Computed values

| Compound | System | Functional | a-axis κph within one 100 nm crystallite [W/mK] | κL along b in a single 100 nm grain [W/mK] | κL along c in a single 100 nm grain [W/mK] |
|---|---|---|---|---|---|
| mullite-type Al5O9B | at 600 K | r2SCAN | 5.0 | 2.8 | 3.7 |